DFT results

Formula, Space group, Case, Method, Remark, Result
LaTi₂Al₂₀, "Fd3̄m, no. 227", "Al–Ti exchange defect, charge: 0", r2SCAN, -, energy to exchange two nearby atoms 2.40 eV
Cu₂Ga₂TeS₃, "C2, no. 5", "(111̄) slab, Cu-terminated, with 2 S beneath and, on the other side, CuGaTeS-terminated, with Ga beneath", r2SCAN, -, mean surface energy 0.44 J/m²; mean tensile surface stress averaged over directions 0.4 N/m
In₂SnO₅, "Cmcm, no. 63", point defect Fe_{Sn}, r²SCAN with HSE06 band edges, further charges may be stable, emission width at 300 K (electron capture at charge +1) 0.63 eV
GaAlSb₂, "R3m, no. 160", "(112̄0) slab, GaAlSb₂-terminated, with GaAlSb₂ beneath", r²SCAN+rVV10, -, surface energy 0.7 J/m²
double perovskite Ba₂YSbO₆, -, point defect F_{O}, r²SCAN with HSE06 band edges, -, emission width at 300 K (hole capture at charge -1) 0.77 eV
Ga₂O₃, -, "interstitial fluorine diffusion, β-phase, charge state -1", RPA+ on HSE06's orbitals, this method missed its lab check, migration barrier (along [0 1 0]) 0.58 eV
Cu2Ti3O8, C2/m, "(110) surface, ending in O over O and Cu, from the bulk band edges", HSE06, -, ionization potential 8.4 eV
BaSc₂Te₄, "Pnma, no. 62", point defect Baᵢ, r²SCAN+rVV10 with HSE06 band edges, further charges may be stable, transition level above valence band (+2/+1) 0.95 eV; transition level below conduction band (+2/+1) 0.08 eV; transition level above valence band (+1/0) 1.02 eV; transition level below conduction band (+1/0) 0.02 eV